Relaxed structures from a DFT study of an ordered monolayer of the thiol C8H18S (R-SH → RS* + ½ H2, R = octyl) on bare RuAl(110)

They can include metastable forms, forms that only their symmetry keeps from distorting, and reference structures, such as a clean host or a free molecule. Many lattices were held, and may come from another functional. Learned potentials proposed many of the starting structures, and made any amorphous part.

A slab (12 Al, 16 C, 34 H, 12 Ru and 2 S atoms), relaxed in rev-vdW-DF2 with the first 12 atoms held:
76
Lattice="-5.9535 4.2098 0 -2.9768 -4.2098 0 0 0 36" pbc="T T F"
Ru -2.977 -2.105 1
Al -7.442 0 1
Al -4.465 0 1
Al -1.488 0 1
Ru -5.954 2.105 1
Ru -2.977 2.105 1
Al -4.465 -2.105 3.105
Al -1.488 -2.105 3.105
Ru -5.954 0 3.105
Ru -2.977 0 3.105
Ru 0 0 3.105
Al -4.465 2.105 3.105
Ru -5.948 -2.108 5.217
Ru -2.98 -2.101 5.208
Al -7.442 -0.005 5.177
Al -4.453 0.014 5.248
Al -1.5 -0.008 5.24
Ru -5.956 2.098 5.207
Al -4.448 -2.077 7.241
Al -7.473 2.036 7.287
Al -4.45 2.19 7.288
Ru -5.91 0.03 7.386
Ru -0.053 -0.013 7.363
Ru -2.97 0.079 7.715
S -1.223 -0.204 9.338
S -4.709 0.011 9.353
H -5.768 2.076 10.045
H -3.372 -2.219 10.093
H -4.026 2.094 10.423
C -4.942 1.481 10.463
C -3.597 -3.176 10.588
H -2.637 -3.628 10.903
H -5.38 -2.357 11.454
C -4.551 -3.016 11.759
H -6.112 0.276 11.814
C -5.275 1.001 11.87
H -2.021 0.213 12.011
H -4.415 0.45 12.293
H -6.582 2.635 12.419
H -3.398 -1.476 12.768
C -5.667 2.147 12.806
H -4.874 2.921 12.797
C -3.892 -2.436 13.013
H -3.092 -3.116 13.364
H -5.695 -1.516 13.77
C -4.921 -2.225 14.125
H -6.682 0.89 14.246
C -5.898 1.675 14.242
H -2.474 1.028 14.303
H -4.976 1.187 14.615
H -1.279 -0.942 14.846
C -6.299 2.791 15.205
H -5.524 3.583 15.191
H -3.849 -0.75 15.301
C -4.352 -1.726 15.451
H -3.569 -2.425 15.803
H -6.203 -0.87 16.181
C -5.431 -1.587 16.525
H -2.975 1.65 16.636
C -6.496 2.306 16.642
H -7.265 1.508 16.657
H -5.56 1.835 17
H -1.889 -0.329 17.249
C -0.951 -0.792 17.608
H -0.186 0.008 17.58
H -4.413 -0.161 17.793
C -4.905 -1.148 17.89
H -4.117 -1.85 18.218
H -6.797 -0.372 18.649
C -6.004 -1.077 18.949
C -1.132 -1.277 19.045
H -1.9 -2.066 19.104
H -3.497 2.145 19.094
H -6.148 2.512 19.443
H -1.445 -0.459 19.713
H -5.614 -0.746 19.925

A slab (12 Al, 16 C, 34 H, 12 Ru and 2 S atoms), relaxed in rev-vdW-DF2 with the first 12 atoms held:
76
Lattice="-5.9535 4.2098 0 -2.9768 -4.2098 0 0 0 36" pbc="T T F"
Ru -2.977 -2.105 1
Al -7.442 0 1
Al -4.465 0 1
Al -1.488 0 1
Ru -5.954 2.105 1
Ru -2.977 2.105 1
Al -4.465 -2.105 3.105
Al -1.488 -2.105 3.105
Ru -5.954 0 3.105
Ru -2.977 0 3.105
Ru 0 0 3.105
Al -4.465 2.105 3.105
Ru -2.978 -2.105 5.19
Al -7.419 0.011 5.246
Al -4.492 -0.007 5.238
Al -1.487 0.001 5.193
Ru -5.946 2.115 5.218
Ru -2.982 2.098 5.217
Al -4.498 -2.247 7.267
Al -1.463 -1.971 7.262
Al -4.458 2.11 7.274
Ru -8.842 0.034 7.37
Ru -3.078 -0.043 7.352
Ru -5.959 0.019 7.724
S -4.25 -0.622 9.275
S -7.661 0.592 9.302
H -3.396 1.439 10.24
H -5.557 2.742 10.198
C -3.623 0.441 10.647
C -8.037 -0.606 10.669
H -2.664 -0.049 10.887
H -7.07 -0.921 11.092
H -3.703 -3.49 11.212
H -5.433 1.073 11.642
C -2.968 -4.142 11.72
C -4.522 0.494 11.87
H -4.855 -0.528 12.136
H -0.577 -0.719 12.235
H -7.61 1.697 12.265
H -3.211 2.006 12.687
C -8.148 0.87 12.767
C -3.767 1.119 13.047
H -7.369 0.223 13.216
H -2.993 0.41 13.399
H -3.797 -2.049 13.459
C -3.08 -2.778 13.882
H -5.417 2.254 13.853
C -4.651 1.544 14.215
H -3.698 -3.598 14.3
H -1.689 -1.291 14.616
H -5.21 0.671 14.603
H -6.237 -1.183 14.937
C -2.291 -2.129 15.019
C -3.856 2.188 15.348
H -7.513 1.351 15.415
H -3.118 1.463 15.741
H -3.891 -0.88 15.785
H -5.465 3.424 16.093
C -3.16 -1.617 16.168
C -4.727 2.702 16.491
H -3.763 -2.454 16.572
H -1.757 -0.149 16.896
H -5.321 1.864 16.905
H -6.344 0.005 17.207
C -2.347 -0.992 17.302
C -6.909 -0.852 17.619
H -1.608 -1.727 17.666
H -6.149 -1.563 17.99
H -3.942 0.241 18.143
H -8.553 0.33 18.438
C -3.2 -0.504 18.472
C -7.785 -0.385 18.78
H -3.753 -1.339 18.934
H -5.334 2.975 19.246
H -2.58 -0.04 19.255
H -7.191 0.11 19.564

A slab (12 Al, 16 C, 34 H, 12 Ru and 2 S atoms), relaxed in rev-vdW-DF2 with the first 12 atoms held:
76
Lattice="8.9303 0 0 0 4.2098 0 0 0 36" pbc="T T F"
Al 1.488 0 1
Al 4.465 0 1
Al 7.442 0 1
Ru 0 2.105 1
Ru 2.977 2.105 1
Ru 5.954 2.105 1
Ru 0 0 3.105
Ru 2.977 0 3.105
Ru 5.954 0 3.105
Al 1.488 2.105 3.105
Al 4.465 2.105 3.105
Al 7.442 2.105 3.105
Al 1.489 0.003 5.23
Al 4.468 0 5.168
Ru -0.001 2.104 5.227
Ru 2.982 2.112 5.208
Ru 5.948 2.098 5.209
Al 7.438 4.205 5.232
Al 1.483 2.139 7.229
Al 7.445 2.066 7.228
Ru 2.964 0.012 7.372
Al 4.466 2.104 7.36
Ru 5.963 4.197 7.383
Ru 8.925 4.205 7.714
S 1.745 0.321 9.288
S 7.179 3.842 9.304
H 2.841 2.608 10.281
H 6.334 1.675 10.354
C 6.77 0.741 10.739
C 2.176 3.384 10.686
H 1.249 2.907 11.042
H 8.676 1.641 11.105
H 5.981 0.164 11.258
H 3.648 0.618 11.317
C 7.96 0.996 11.645
C 2.845 0.007 11.771
H 8.486 0.044 11.848
H 2.109 0.721 12.184
H 4.274 2.768 12.519
H 6.967 2.559 12.783
C 3.429 3.37 12.907
C 7.554 1.638 12.975
H 2.673 2.643 13.253
H 0.467 2.707 13.35
H 6.875 0.951 13.517
H 4.652 0.727 13.771
C 8.752 1.97 13.865
H 0.441 1.059 13.996
C 3.888 4.207 14.1
H 3.033 0.602 14.461
H 5.302 2.785 14.914
H 7.733 3.416 15.113
C 8.364 2.513 15.238
C 4.43 3.372 15.258
H 3.666 2.632 15.556
H 1.259 3.617 15.624
H 7.728 1.768 15.754
C 0.631 2.853 16.125
H 5.625 0.701 16.205
H 1.276 1.957 16.232
C 4.825 4.198 16.481
H 3.964 0.611 16.79
H 6.143 2.729 17.348
H 8.506 0.033 17.395
C 0.227 3.356 17.51
C 5.283 3.345 17.663
H 2.024 0.302 17.949
H 4.482 2.63 17.921
H 8.536 2.588 18.008
C 1.419 3.707 18.398
H 2.078 2.835 18.537
H 6.479 0.647 18.694
C 5.662 4.148 18.906
H 4.806 0.523 19.28
H 1.096 4.048 19.394
H 5.996 3.486 19.721

A slab (8 Al, 8 C, 17 H, 8 Ru and 1 S atoms), relaxed in rev-vdW-DF2 with the first 8 atoms held:
42
Lattice="-2.9768 4.2098 0 -2.9768 -4.2098 0 0 0 36" pbc="T T F"
Ru -2.977 -2.105 1
Al -4.465 0 1
Al -1.488 0 1
Ru -2.977 2.105 1
Al -1.488 -2.105 3.105
Ru -2.977 0 3.105
Ru 0 0 3.105
Al -1.488 2.105 3.105
Ru -2.971 -2.101 5.206
Al -1.491 0.004 5.17
Ru -2.981 2.11 5.206
Al -4.463 0.002 5.269
Al -1.485 -2.099 7.291
Al -1.489 2.084 7.256
Ru -2.939 -0.026 7.443
Ru -0.036 -0.015 7.431
S -4.466 0.06 9.202
H -1.506 1.881 9.775
C -4.575 -1.393 10.363
H -3.744 2.954 10.438
H -3.686 -1.308 11.015
C -2.9 2.866 11.151
H -2.798 -3.451 11.662
H -3.033 1.895 11.665
H -2.128 -0.012 12.245
C -2.954 3.999 12.175
H -5.087 -0.32 12.886
C -1.291 -0.168 12.953
H -1.473 -1.151 13.429
H -4.095 -2.304 13.539
C -1.309 0.926 14.02
H -3.456 1.183 14.131
H -3.44 -3.444 14.717
C -2.608 1 14.82
H -2.81 0.021 15.295
H -2.37 3.063 15.412
C -2.583 2.089 15.892
H -1.767 -1.871 16.016
H -1.736 1.9 16.58
C -3.885 2.176 16.688
H -4.074 1.242 17.241
H -0.89 -1.207 17.416

A slab (8 Al, 8 C, 17 H, 8 Ru and 1 S atoms), relaxed in rev-vdW-DF2 with the first 8 atoms held:
42
Lattice="5.9535 0 0 0 4.2098 0 0 0 36" pbc="T T F"
Al 1.488 0 1
Al 4.465 0 1
Ru 0 2.105 1
Ru 2.977 2.105 1
Ru 0 0 3.105
Ru 2.977 0 3.105
Al 1.488 2.105 3.105
Al 4.465 2.105 3.105
Ru 0.013 2.096 5.211
Ru 2.965 2.097 5.211
Al 1.489 4.199 5.18
Al 4.465 4.204 5.242
Al 4.466 2.131 7.204
Ru 0.017 0.037 7.43
Ru 2.963 0.039 7.435
Al 1.49 2.136 7.382
S 4.471 0.01 9.177
H 3.711 2.001 10.349
C 4.506 1.266 10.541
H 5.486 1.765 10.474
H 2.511 3.651 11.41
C 4.309 0.572 11.885
H 4.982 3.907 11.957
H 2.208 1.042 12.089
C 2.866 0.155 12.179
H 4.645 1.274 12.674
H 0.881 2.672 13.224
H 3.361 2.854 13.647
C 2.723 3.755 13.574
H 0.653 0.086 13.887
C 1.29 3.394 13.96
H 3.127 0.258 14.321
H 5.278 1.739 15.042
H 1.802 1.899 15.444
C 1.174 2.808 15.368
H 5.063 3.373 15.675
C 5.691 2.467 15.767
H 1.596 3.527 16.098
C 5.573 1.903 17.182
H 0.232 0.994 17.3
H 4.532 1.64 17.427
H 5.918 2.634 17.931

A slab (8 Al, 8 C, 17 H, 8 Ru and 1 S atoms), relaxed in rev-vdW-DF2 with the first 8 atoms held:
42
Lattice="5.9535 0 0 0 4.2098 0 0 0 36" pbc="T T F"
Al 1.488 0 1
Al 4.465 0 1
Ru 0 2.105 1
Ru 2.977 2.105 1
Ru 0 0 3.105
Ru 2.977 0 3.105
Al 1.488 2.105 3.105
Al 4.465 2.105 3.105
Ru 0.013 2.094 5.21
Ru 2.964 2.094 5.211
Al 1.489 4.198 5.179
Al 4.465 4.201 5.243
Al 4.464 2.121 7.205
Ru 0.013 0.032 7.427
Ru 2.963 0.032 7.431
Al 1.489 2.131 7.383
S 4.468 4.203 9.175
H 3.72 1.987 10.352
H 5.484 1.706 10.523
C 4.491 1.23 10.556
H 2.423 3.652 11.352
C 4.24 0.522 11.883
H 4.89 3.841 11.962
C 2.783 0.132 12.141
H 2.145 1.035 12.064
H 4.571 1.206 12.69
H 0.755 2.659 13.147
C 2.614 3.704 13.522
H 3.233 2.789 13.578
H 0.553 0.066 13.834
C 1.174 3.362 13.895
H 3.029 0.181 14.287
H 5.139 1.71 14.946
C 1.043 2.757 15.294
H 1.662 1.841 15.361
H 4.937 3.339 15.596
C 5.555 2.426 15.682
H 1.468 3.463 16.036
C 5.422 1.847 17.089
H 0.064 0.925 17.197
H 4.375 1.601 17.329
H 5.78 2.562 17.847

A slab (20 Al, 16 C, 34 H, 20 Ru and 2 S atoms), relaxed in rev-vdW-DF2 with the first 20 atoms held:
92
Lattice="-8.9303 8.4196 0 -2.9768 -4.2098 0 0 0 36" pbc="T T F"
Ru -2.977 -2.105 1
Al -4.465 0 1
Al -1.488 0 1
Ru -8.93 2.105 1
Ru -5.954 2.105 1
Ru -2.977 2.105 1
Al -10.419 4.21 1
Al -7.442 4.21 1
Al -4.465 4.21 1
Ru -8.93 6.315 1
Al -4.465 -2.105 3.105
Al -1.488 -2.105 3.105
Ru -5.954 0 3.105
Ru -2.977 0 3.105
Ru 0 0 3.105
Al -7.442 2.105 3.105
Al -4.465 2.105 3.105
Ru -8.93 4.21 3.105
Ru -5.954 4.21 3.105
Al -7.442 6.315 3.105
Ru -2.985 -2.106 5.207
Al -1.489 -0.017 5.194
Ru -8.919 2.116 5.204
Ru -5.954 2.101 5.218
Ru -2.976 2.091 5.208
Al -10.425 4.212 5.193
Al -4.466 4.208 5.164
Ru -8.935 6.299 5.201
Al -4.473 -0.009 5.27
Al -7.426 4.217 5.266
Al -7.408 6.388 7.234
Al -4.49 -2.161 7.289
Al -1.513 -2.108 7.33
Ru -0.011 -0.008 7.3
Al -7.424 2.137 7.297
Al -4.471 2.117 7.276
Ru -6.011 0.015 7.45
Ru -3.003 -0.006 7.446
Ru -8.903 4.274 7.44
Ru -5.884 4.258 7.45
S -4.504 -0.114 9.232
S -7.41 4.355 9.229
H -8.873 7.111 9.577
H -4.245 2.233 9.871
H -9.469 2.295 9.93
H -6.652 1.698 10.309
C -7.288 5.861 10.343
C -4.537 1.311 10.413
C -8.572 6.645 10.544
H -0.888 0.728 10.721
H -9.405 5.975 10.828
H -3.741 1.08 11.143
C -5.893 1.476 11.083
H -10.486 4.155 11.297
H -6.925 5.438 11.295
H -6.199 0.526 11.559
H -5.426 3.509 11.636
C -8.392 7.758 11.578
C -0.683 0.251 11.701
H -1.577 -0.363 11.933
H -7.891 3.27 11.889
H -5.062 -1.568 12.11
C -5.85 2.605 12.118
H -2.646 -2.222 12.491
H -8.158 7.316 12.565
C -7.215 2.957 12.709
C -3.48 -2.891 12.779
H -5.15 2.335 12.932
C -4.733 -2.058 13.048
H -7.677 2.056 13.157
H -8.976 5.057 13.234
H -2.58 1.472 13.345
H -6.48 4.878 13.379
H -3.166 -3.377 13.723
H -6.377 0.108 13.726
H -3.834 -0.236 13.785
C -7.13 4.066 13.761
C -4.542 -1.006 14.143
C -8.482 4.666 14.145
H -9.148 3.872 14.532
H -1.192 -1.494 14.551
C -5.851 -0.347 14.58
H -6.62 3.679 14.665
H -7.643 6.535 14.818
H -4.059 -1.477 15.018
H -3.556 3.12 15.028
C -8.371 5.786 15.18
H -5.68 0.444 15.328
C -9.705 6.475 15.467
H -10.45 5.757 15.849
H -7.947 5.379 16.116
H -9.596 7.275 16.216

A slab (20 Al, 16 C, 34 H, 20 Ru and 2 S atoms), relaxed in rev-vdW-DF2 with the first 20 atoms held:
92
Lattice="-8.9303 8.4196 0 -2.9768 -4.2098 0 0 0 36" pbc="T T F"
Ru -2.977 -2.105 1
Al -4.465 0 1
Al -1.488 0 1
Ru -8.93 2.105 1
Ru -5.954 2.105 1
Ru -2.977 2.105 1
Al -10.419 4.21 1
Al -7.442 4.21 1
Al -4.465 4.21 1
Ru -8.93 6.315 1
Al -4.465 -2.105 3.105
Al -1.488 -2.105 3.105
Ru -5.954 0 3.105
Ru -2.977 0 3.105
Ru 0 0 3.105
Al -7.442 2.105 3.105
Al -4.465 2.105 3.105
Ru -8.93 4.21 3.105
Ru -5.954 4.21 3.105
Al -7.442 6.315 3.105
Ru -2.979 -2.099 5.213
Al -1.484 -0.011 5.198
Ru -8.923 2.114 5.204
Ru -5.958 2.099 5.213
Ru -2.973 2.092 5.206
Al -10.424 4.216 5.188
Al -4.467 4.205 5.164
Ru -8.935 6.303 5.202
Al -4.471 -0.009 5.269
Al -7.431 4.214 5.266
Al -7.42 6.378 7.237
Al -4.484 -2.154 7.294
Al -1.492 -2.082 7.342
Al -7.435 2.119 7.295
Al -4.471 2.119 7.267
Ru -11.895 4.22 7.3
Ru -6.008 0.014 7.444
Ru -5.897 4.24 7.442
Ru -8.911 4.268 7.443
Ru -3 0.006 7.451
S -4.505 -0.049 9.231
S -7.411 4.248 9.231
H -9.926 2.389 9.631
H -4.401 2.333 9.819
H -8.733 8.23 10.077
H -9.531 5.936 10.172
C -7.367 5.791 10.268
C -4.583 1.397 10.386
H -6.723 1.577 10.363
C -8.708 6.217 10.857
H -3.734 1.25 11.076
C -5.918 1.446 11.112
H -6.617 5.589 11.052
C -8.706 7.734 11.076
H -3.813 -2.296 11.304
H -1.884 -0.356 11.456
H -10.716 3.827 11.525
H -6.114 0.478 11.613
H -5.66 3.527 11.639
H -8.894 5.688 11.81
C -0.911 -0.157 11.947
H -8.079 2.954 11.921
C -5.968 2.586 12.134
C -3.729 -2.875 12.246
H -2.699 -2.699 12.616
C -7.359 2.761 12.741
H -4.314 -0.259 12.795
H -0.926 -0.72 12.903
H -2.77 1.844 12.87
H -5.229 2.402 12.938
H -7.676 1.81 13.214
C -4.718 -2.325 13.275
H -7.16 4.847 13.286
H -9.6 4.081 13.517
C -4.402 -0.89 13.698
C -7.459 3.893 13.764
H -3.407 -0.865 14.178
H -6.44 -0.261 14.164
H -1.746 1.233 14.172
C -8.866 4.036 14.347
C -5.446 -0.297 14.643
H -6.733 3.723 14.583
H -8.83 6.176 14.641
H -5.185 0.729 14.949
H -9.12 3.124 14.922
H -2.288 -3.043 15.019
C -9.051 5.268 15.234
H -5.542 -0.905 15.558
C -10.46 5.363 15.82
H -8.306 5.249 16.051
H -1.662 -2.145 16.423
H -10.678 4.497 16.466

A slab (20 Al, 16 C, 34 H, 20 Ru and 2 S atoms), relaxed in rev-vdW-DF2 with the first 20 atoms held:
92
Lattice="2.9768 8.4196 0 -5.9535 4.2098 0 0 0 36" pbc="T T F"
Ru -2.977 2.105 1
Ru 0 2.105 1
Al -4.465 4.21 1
Al -1.488 4.21 1
Al 1.488 4.21 1
Ru -2.977 6.315 1
Ru 0 6.315 1
Al -1.488 8.42 1
Al 1.488 8.42 1
Ru -2.977 10.524 1
Ru 0 0 3.105
Al -1.488 2.105 3.105
Ru -2.977 4.21 3.105
Ru 0 4.21 3.105
Al -4.465 6.315 3.105
Al -1.488 6.315 3.105
Al 1.488 6.315 3.105
Ru -2.977 8.42 3.105
Ru 0 8.42 3.105
Al -1.488 10.524 3.105
Ru -0.004 2.09 5.193
Al -4.448 4.213 5.194
Al -1.491 4.209 5.208
Al 1.48 4.209 5.183
Ru -2.977 6.328 5.192
Ru 0.004 6.338 5.208
Ru -2.977 10.53 5.212
Ru -0.001 10.505 5.22
Al -1.49 8.428 5.258
Al 1.481 8.418 5.253
Al -1.474 6.248 7.232
Al -1.498 2.157 7.284
Ru -3.007 4.2 7.328
Ru 0.038 4.198 7.292
Al -4.475 6.301 7.309
Al 1.498 6.265 7.295
Al -1.497 10.536 7.297
Ru -2.97 8.375 7.404
Ru 2.934 8.425 7.382
Ru 0.008 8.363 7.72
S -1.762 8.177 9.332
H -2.952 5.113 9.376
S 1.772 8.614 9.364
H -0.7 6.112 9.904
H -2.567 11.203 10.132
H 1.292 5.627 10.245
C -1.612 6.582 10.299
C -2.69 5.514 10.396
H -3.202 2.639 10.611
C 2.477 7.386 10.608
H -1.157 4.041 10.707
H -3.634 5.894 10.826
C 1.592 6.263 11.102
C -2.071 4.386 11.232
H -1.39 6.952 11.315
H 2.781 8.05 11.437
C -2.933 3.167 11.547
H 1.241 3.58 11.619
H 0.677 6.673 11.552
H -2.672 9.272 11.706
H -1.231 1.917 11.985
H -3.88 3.482 12.024
H -0.219 8.796 12.039
C -3.64 9.595 12.13
H -1.722 4.821 12.19
C -2.171 2.226 12.484
C -4.45 8.361 12.533
C 0.038 9.404 12.929
H 0.542 4.463 12.982
H -4.76 5.638 12.984
H -3.403 10.194 13.031
H -2.733 7.162 13.062
H -1.864 2.794 13.385
H -0.924 9.705 13.384
C -3.703 7.453 13.508
H 1.773 8.232 13.472
H -0.256 6.681 13.633
C -4.469 6.189 13.901
C 0.824 8.559 13.934
H -4.709 3.414 14.289
H -2.719 4.993 14.317
H 0.535 2.26 14.396
H -3.45 8.027 14.422
C 0.057 7.345 14.457
C -3.67 5.259 14.816
H 1.115 9.202 14.787
H -0.855 7.654 14.994
H 0.67 6.746 15.15
C -4.426 3.984 15.19
H -5.353 4.217 15.738
H -3.387 5.807 15.734
H -3.816 3.322 15.825

A slab (20 Al, 16 C, 34 H, 20 Ru and 2 S atoms), relaxed in rev-vdW-DF2 with the first 20 atoms held:
92
Lattice="2.9768 8.4196 0 -5.9535 4.2098 0 0 0 36" pbc="T T F"
Ru -2.977 2.105 1
Ru 0 2.105 1
Al -4.465 4.21 1
Al -1.488 4.21 1
Al 1.488 4.21 1
Ru -2.977 6.315 1
Ru 0 6.315 1
Al -1.488 8.42 1
Al 1.488 8.42 1
Ru -2.977 10.524 1
Ru 0 0 3.105
Al -1.488 2.105 3.105
Ru -2.977 4.21 3.105
Ru 0 4.21 3.105
Al -4.465 6.315 3.105
Al -1.488 6.315 3.105
Al 1.488 6.315 3.105
Ru -2.977 8.42 3.105
Ru 0 8.42 3.105
Al -1.488 10.524 3.105
Ru -0.005 2.091 5.201
Al -1.489 4.201 5.207
Al 1.49 4.212 5.207
Ru -2.969 6.317 5.185
Ru 0.002 6.311 5.216
Al 1.485 8.411 5.162
Ru -2.985 10.523 5.21
Ru 0.002 10.519 5.204
Al -4.466 4.21 5.254
Al -1.483 8.414 5.269
Al -4.447 6.384 7.209
Al -1.493 10.552 7.221
Al -1.526 2.16 7.303
Ru 0.005 4.214 7.321
Al -1.489 6.275 7.268
Ru -3.022 4.25 7.444
Al 1.508 6.289 7.36
Ru 0.062 8.422 7.444
Ru 2.898 8.469 7.428
Ru -2.926 8.452 7.468
S -4.557 4.513 9.202
S -1.399 8.261 9.245
H -0.093 3.108 9.345
H -3.71 6.678 9.945
H -0.543 10.417 9.993
C -4.555 6.051 10.28
C 0.117 2.648 10.352
H -3.014 10.568 10.388
C -1.096 9.606 10.498
H -0.754 1.999 10.564
H -1.363 5.01 10.554
H 1.06 4.451 11.038
H -0.414 9.127 11.225
C -2.359 10.123 11.162
H -4.304 5.637 11.271
C 0.238 3.787 11.364
C -1.033 4.622 11.538
H -2.92 9.285 11.61
H 2.247 8.234 11.731
H -4.243 3.441 11.847
H -1.853 3.974 11.91
H -2.512 7.014 12.039
H -0.074 6.483 12.056
C -2.042 11.173 12.236
H 0.537 3.374 12.347
C -0.797 5.779 12.512
C 2.68 7.773 12.642
C -2.052 6.545 12.929
H -1.633 1.727 13.037
H 1.904 7.089 13.034
H -1.601 10.682 13.124
H -5.151 5.305 13.316
H -2.8 5.833 13.329
H -0.307 5.385 13.426
H -1.093 8.378 13.548
C -0.016 0.442 13.678
H -3.609 8.767 13.714
C -1.244 1.299 13.984
C -1.769 7.618 13.982
H -2.632 3.706 14.318
H 0.926 9.071 14.378
C -3.029 8.293 14.523
H -0.184 3.087 14.577
H -5.596 4.19 14.612
H -1.21 7.159 14.82
C -0.985 2.436 14.973
H -3.688 7.558 15.015
C -2.233 3.273 15.25
H -2.787 9.074 15.262
H -3.033 2.658 15.696
H -0.597 2.016 15.919
H -2.024 4.104 15.943
